| crystal | space group | system | functional | remark | result |
|---|---|---|---|---|---|
| amorphous SiO2 with 4.1 OH/nm² | - | band of the bend of OH bonded to Si (mixed with the rock of CH3 bonded to C; rock of CH3 bonded to N; the highest in wavenumber of 3 such; 2 modes per cell) at the reacting site before the step (O)2Hf(NEtMe)2* + H2O → (O)2Hf(NEtMe)(OH)* + HNEtMe (earlier: Hf(NEtMe)4 binds at O-H and loses NEtMe as HNEtMe, then the grafted group loses NEtMe as HNEtMe to another O-H), cell area 1.5 nm² | r²SCAN+rVV10 | one small patch, and a learned potential made the glass | share of the assigned vibration in the band 35 % |
| uncovered (110) surface of GeO2 with the rutile structure | - | ordered monolayer of the alcohol C8H18O (R-OH → RO* + H*, R = octyl, H* on a surface anion), Γ = 4.2 molecules nm⁻², 3/cell | r²SCAN+rVV10 on rev-vdW-DF2 geometries | this kind of calculation missed its lab check; sensitive to the slab's thickness; such changes were mostly too negative; protons moved, so the layer isn't quite the equation's product | work function change upon coating (vacuum level shift, no band bending) -2.35 eV |
| hydroxylated (-111) surface of monoclinic ZrO2 with 4.5 bridging OH groups per nm² | - | F atom (bonded to Si; accepting an H bond from O) of intact adsorbed SiF4, adsorbed at a surface density of 0.75 × 10¹⁴ per cm² | PBEsol ΔSCF on r²SCAN+rVV10 geometries | not checked against measurements; a bond of the surface opens | F 1s binding energy shift relative to F bonded to Si in gas-phase SiF4 -4.47 eV |
| diamond (carbon) | - | substitutional Zr atom, charge -1, spin 1/2, about D2d symmetry, nucleus: Zr with 12 C at 1.93 to 2.60 Å, part of the defect and with the most spin | r²SCAN on HSE06 geometries | hardly checked against measurements for such a metal; the orbital term is left out, and may be large; the isotropic part lacks core polarization; in a test radical the isotropic part was over 25% off the all-electron value | axial hyperfine parameter b of ⁹¹Zr (defined by A∥ = a + 2b) 10.8 MHz |
| the aqueous cleavage of the Sc-O bond of Sc(OH)2(H2O)-OSc(OH)2(H2O) (a cluster model of Sc2O3) by H2O2 (keeping its O-O bond) | - | 3 further explicit waters, etchant at 1 mol/L, a path on which the metal first binds the new group | PBE0-D3(BJ)/SMD//B3LYP-D4 | this method missed its lab check; the change with temperature is unreliable; the metal has fewer neighbors than in many solids, so may react far more easily than its film; the metal may hold too few waters; ωB97M-V's barriers on metals are below measured ones; forms with a further bridge, which can be much lower, were left out | log10 of the reaction rate per bond in 1/s from the Eyring equation at 80 °C with 1 M etchant 6.5 |
| gaseous SiCl(NMe2)3 | - | name: chlorotris(dimethylamino)silane | binary-encounter-Bethe (BEB) theory on G0W0 levels//ωB97X-D3(BJ) | not checked against measurements | electron collisional ionisation rate coefficient in a Maxwellian plasma with kT_e = 2 eV 9.6e-16 m³/s; electron collisional ionisation rate coefficient in a Maxwellian plasma with kT_e = 3 eV 7e-15 m³/s; electron collisional ionisation rate coefficient in a Maxwellian plasma with kT_e = 5 eV 4.4e-14 m³/s; electron collisional ionisation rate coefficient in a Maxwellian plasma with kT_e = 10 eV 2.2e-13 m³/s |
| amorphous In-Ga-Zn oxide (In:Ga:Zn = 4:1:1) | - | O atom (bonded to 2 In and 1 Ga; 3.69 Å from the defect) at interstitial H (charge -1; as a hydroxyl; nearest metals Zn at 2.5 Å, In at 2.5 Å, In at 2.7 Å, In at 2.8 Å and In at 3.0 Å) | r2SCAN | not checked against measurements; a learned potential made the glass; metals trap two of the electrons, and in HSE06 such forms are almost never as stable as charge +1; includes a lasting rearrangement of the glass; without the cell's charged background, about 0.2 eV higher per unit of positive charge; with the core hole its sign may differ | O 1s BE shift (initial state only) vs. mean O BE of the defect-free film 0.16 eV; initial-state ΔBE(O 1s) vs. the same atom without the defect 0.08 eV |
| surface reaction CH3CH(CH3)OH_ads → CH3C(CH3)OH_ads + H_ads on Ru(0001) with 9.8 × 10¹⁴ cm⁻² of preadsorbed O | - | surface cell area 1.02 nm² | r²SCAN+rVV10//rev-vdW-DF2 | the same calculation in rev-vdW-DF2 missed its lab check on clean surfaces' barriers; the barrier may be too high, as the path starts above the reactants' lowest state; the barrier may be too low, as DFT didn't follow the whole path | activation energy from the adsorbed reactant 1.60 eV; transition-state energy relative to the gas-phase reactant 0.14 eV |
| Rh_4 on clean RuO2(110) | - | most stable configuration found, no reaction with the surface | r²SCAN+rVV10 | this method missed its lab check; the intact adatom is only metastable; the slab's magnetism may be an artefact; its magnetic state differs between methods | energy per atom to break the cluster up completely into isolated adatoms on the surface 1.04 eV; ΔE for detaching one adatom to infinite separation on the surface 1.63 eV |
| amorphous ternary oxide containing indium and zinc in a mole ratio of 1 to 2 | - | O atom (neighbours Zn at 1.86 Å (which has 3 O), Zn at 1.90 Å (4 O), Zn at 1.94 Å (4 O); 3.28 Å from the defect) at an O vacancy (charge 0; the missing O was bonded to 1 In and 3 Zn; nearest metals In at 1.3 Å, Zn at 1.7 Å, Zn at 2.4 Å, Zn at 2.6 Å and Zn at 3.5 Å), 1 eV smearing, energy calibration from the experimental ZnO peak position | LAK with a full core hole on r²SCAN geometries | not checked against measurements; a learned potential made the glass | cross section at the 1st of 3 maxima in the O K-edge NEXAFS spectrum 1.03 Mb; cross section at the 2nd of 3 maxima in the O K-edge NEXAFS 0.41 Mb; σ_peak (O K-edge XAS, peak 3 of 3) 0.38 Mb |
| amorphous In-Ga-Zn-O (In:Ga:Zn = 3:1:1) | - | In atom (bonded to 6 O; 2.45 Å from the defect) at interstitial H (charge +1; as a hydroxyl; nearest metals Zn at 2.2 Å, In at 2.4 Å, In at 2.6 Å, Ga at 2.6 Å and In at 2.9 Å) | LAK on r²SCAN geometries | such values missed their lab check, which had only other elements; a learned potential made the glass | indium-115 quadrupolar coupling C_Q 164 MHz |
| uncoated TiC(100) substrate | - | ordered monolayer of the thiol C6H6S (R-SH → RS* + ½ H2, R = phenyl), Γ = 3.57 molecules nm⁻², 1/cell | BEEF-vdW on rev-vdW-DF2 geometries | this kind of calculation missed its lab check; such changes were mostly too negative | work function difference (coated minus uncoated) -1.50 eV |
| amorphous ternary oxide containing indium and gallium in a mole ratio of 1 to 2 | - | O atom (bonded to 3 In and 1 Ga; 2.67 Å from the defect) at interstitial H (charge -1; as H on metal; nearest metals Ga at 1.7 Å, In at 1.9 Å, Ga at 3.1 Å, Ga at 3.2 Å and In at 3.2 Å) | r2SCAN | not checked against measurements; a learned potential made the glass; usually not the lowest form at this charge; includes a lasting rearrangement of the glass; without the cell's charged background, about 0.2 eV higher per unit of positive charge; with the core hole its sign may differ | O 1s BE shift (initial state only) vs. mean O BE of the defect-free film 0.33 eV; initial-state ΔBE(O 1s) vs. the same atom without the defect 0.28 eV |
| α-elemental iron | - | substitutional Pt atom | RPBE | - | on-site magnetic moment of the solute 0.5 μB; total magnetization change on defect formation 1.0 μB |
| zinc blende SiGe | - | substitutional Au impurity at the Si site, an ordered alloy, charge +1, spin 1, about C1 symmetry, nucleus: Ge with 3 Si at 2.38 to 2.42 Å and 1 Au at 2.50 Å, 2.5 Å from the atom with the most spin | HSE06 | the ground state is unsure | integrated spin magnetization in the atom's Voronoi volume 0.193 electrons; integrated s spin density inside the atomic PAW sphere 0.009 electrons; PAW-sphere p spin population of the atom 0.099 electrons; d contribution to the site's PAW-sphere spin magnetisation 0.004 electrons |
| gaseous ScO(OH) | - | name: hydroxooxoscandium | G0W0@ωB97X-D3(BJ)//ωB97X-D3(BJ) | not checked against measurements | binding energy of occupied level 1 counted down from the HOMO, degenerate levels counted once 9.6 eV; binding energy of occupied level 2 counted down from the HOMO, degenerate levels counted once 9.9 eV; binding energy of occupied level 3 counted down from the HOMO, degenerate levels counted once 11.1 eV; binding energy of occupied level 4 counted down from the HOMO, degenerate levels counted once 15.5 eV; binding energy of occupied level 5 counted down from the HOMO, degenerate levels counted once 24.9 eV; binding energy of occupied level 6 counted down from the HOMO, degenerate levels counted once 29.1 eV |
| 4H-SiC | P63mc | Tc on Si's site, 4H polytype, charge +1, spin 1, on the quasi-cubic site of Si, about C3v symmetry, nucleus: C with 3 Si at 1.90 Å and 1 Tc at 1.99 Å, 1.99 Å from the atom with the most spin | r²SCAN on HSE06 geometries | in a test radical the isotropic part was over 25% off the all-electron value | isotropic ¹³C hyperfine coupling constant -8.69 MHz; dipolar ¹³C hyperfine coupling constant T (A∥ = a_iso + 2T) -1.03 MHz |
| CHCHCHCC on Ir(100) | - | - | rev-vdW-DF2 | this method missed its lab check | formation energy referenced to gas-phase CH4 and H2 4.05 eV |
| amorphous ternary oxide containing gallium and zinc in a mole ratio of 1 to 1 | - | Ga atom (neighbours O at 1.82, 1.82, 1.85 and 1.88 Å; nearest metal Zn at 2.88 Å; 4.63 Å from the defect) at an O vacancy holding one H (charge 0; as H on metal; the missing O was bonded to 1 Ga and 2 Zn; nearest metals Ga at 1.7 Å, Zn at 2.0 Å, Zn at 2.1 Å, Ga at 2.9 Å and Zn at 3.3 Å) | r2SCAN | a learned potential made the glass; it may ionize in a larger cell; this form is never the stable one in HSE06 | local s spin magnetization inside the PAW sphere 0.006 electrons; atomic p spin population (PAW sphere) 0.005 electrons; l = 2 spin population in the atom's PAW augmentation sphere 0.000 electrons |
| SiH4* + F* → SiH3* + HF* on Mo3Si(110) (Si termination, precovered with 17.7 F per nm²) | - | surface cell area 1.35 nm² | r²SCAN+rVV10//rev-vdW-DF2 | the same calculation in rev-vdW-DF2 missed its lab check on clean surfaces' barriers; the surface itself rearranges; it may split as it lands; the layer rearranges into a higher form than its reference, and a lower one may exist; only an estimate, as no saddle converged | ΔE‡ from the separately adsorbed reactants 2.70 eV |
| initially bare Al(100), then modified (added F: 6.3 per nm²) | - | recoil ejection of F from the surface, kick along the outward normal to the F atom, which has 1 F-Al bond to the surface and is outermost, 1.27 nm² cell at 0 K | r²SCAN molecular dynamics | not checked against measurements | estimated kinetic energy remaining in the outward motion of F once free of the surface, given a recoil of 8.199 eV 0.20 eV; estimated kinetic energy remaining in the outward motion of F once free of the surface, given a recoil of 10.36 eV 2.66 eV |
| the gas-phase protolysis MoCp2Cl2 + HI → MoCp2ClI + HCl | - | - | r²SCAN-D4//ωB97X-D3(BJ) | the same calculation in ωB97M-V missed its lab check on activation energies; spin-contaminated | enthalpy of the singlet transition state relative to the separated reactants at 298 K 55.2 kJ/mol |
| zirconium(IV) carbide | Fm-3m | under (111)[11-2] shear, all other stress components relaxed | PBEsol | past the first instability in r2SCAN | shear stress (true) at 38.5% applied shear strain 50.2 GPa; shear stress (true) at 42% applied shear strain 50.9 GPa; shear stress (true) at 45.5% applied shear strain 50.8 GPa; shear stress (true) at 49% applied shear strain 49.4 GPa |
| Si diffusion along the coincidence interface of Cu(111) with N-terminated TiN(111) | - | matched at 4:3 surface cells, rotated by 30°, TiN strained by -2.4% and -2.4% | RPBE | the same calculation in r2SCAN missed its lab check; an idealized interface | energy of substitutional Si above the most favourable Si configuration there 0.00 eV; relative stability of the Si_Cu–V_Cu pair (energy above the most stable Si state there) 0.14 eV |
| Zn substituting for Hf near the a-HfO2/a-InGa3Zn2O8 interface | - | d = 1.7 Å from interface 1 into a-HfO2, local coordination 6 × O | HSE06 | one site in one model; involves a charge at which the stack's own anions bond to each other; not converged with the cell's size; this method missed its lab check | 0/-2 trap level above the valence band edge of amorphous InGa3Zn2O8 2.15 eV; trap depth below the conduction band of amorphous InGa3Zn2O8, 0/-2 transition 0.71 eV; 0/-2 trap level above the valence band edge of amorphous HfO2 1.60 eV; trap depth below the conduction band of amorphous HfO2, 0/-2 transition 3.95 eV |
| a Ge vacancy near the interface of Al2O3 on Ge(001) | - | 7.6 Å into the Ge from interface 1, the upper (001) face of Ge against Al2O3, at a site bonded to 4 Ge | TASK | one site in one model; shallow levels aren't counted; a nearby site is lower; a lower state of another sort isn't counted | most stable defect charge state with the Fermi energy at the top of the germanium valence band 0.00 e; equilibrium defect charge for the Fermi level at EC of Ge -3 e |
| clean Ta(110) | - | C atom (bonded to 3 H and Si, and to Ta of the surface) of intact adsorbed SiMe3(NHSiMe3), adsorbed at a surface density of 0.81 × 10¹⁴ per cm² | PBEsol ΔSCF on r²SCAN+rVV10 geometries | not checked against measurements | core-level C 1s binding-energy shift (relative to C bonded to 3 H and Si in gaseous SiMe3(NHSiMe3), after adding the adsorbate-free surface's work function) -0.68 eV |
| monoclinic hafnium(IV) oxide | - | substitutional Hg impurity at the Hf site, charge -1, spin 1/2, about C1 symmetry, nucleus: O with 3 Hf at 2.14 to 2.21 Å and 1 Hg at 2.21 Å, 4.36 Å from the atom with the most spin | PBEsol on HSE06 geometries | - | ¹⁷O Fermi contact term -24.1 MHz; anisotropic ¹⁷O hyperfine coupling constant b (A∥ = a + 2b) -17.5 MHz; quadrupolar coupling constant χ of oxygen-17 -3.53 MHz; integrated spin magnetization in the atom's Voronoi volume 0.109 electrons |
| reaction Co(iPr-amd)2(g) + 2 SiH4(g) → CoSi2(s) + 2 CH3CH(CH3)NCCH2(g) + 2 CH3CN(g) + C2H4(g) + 7 H2(g) | - | iPr-amd: N,N'-diisopropylacetamidinate | ωB97M-V with measured sublimation enthalpies and rev-vdW-DF2's formation energy of the solid | this method missed its lab check | ΔHr at 298 K 4.26 eV |
| MoO2Br2 adsorbed on Si-terminated tetragonal MoSi2(112) precovered with 6.5 Br per nm² | - | 1.24 nm² cell | RPBE//rev-vdW-DF2 | the same calculation in rev-vdW-DF2 missed its lab check on clean surfaces; the surface itself rearranges; it may split as it lands; an adsorbed state may be short-lived; the layer has a lower arrangement that the search missed | adsorption energy difference from the bare surface (positive if weaker) 2.27 eV |
| α-Al2O3 | R-3c | La on Al's site next to La on Al's site, charge -1, spin 1/2, about C1 symmetry, nucleus: La with 9 O at 2.17 to 3.02 Å, part of the defect, 3.29 Å from the atom with the most spin | HSE06 | - | integrated spin magnetization in the atom's Voronoi volume 0.258 electrons; integrated s spin density inside the atomic PAW sphere 0.006 electrons; PAW-sphere p spin population of the atom 0.018 electrons; d contribution to the site's PAW-sphere spin magnetisation 0.151 electrons; atomic f spin population ρf (PAW sphere) 0.038 electrons |
| initially bare rutile SnO2(110), after replacing 3.1 O per nm² by S | - | reaction O(surface) + H2S(g) → S(surface) + H2O(g), 1.29 nm² surface cell | r²SCAN+rVV10 | not checked against measurements; sensitive to the slab's thickness | mean differential reaction energy over the range from zero to this coverage -0.55 eV; ΔEr averaged over the coverage interval starting at 2.3 nm⁻² and ending at this coverage -0.31 eV |